Within r2SCAN+U, FeO$_6$SbY (P312) is found to have a bulk modulus of 151 GPa.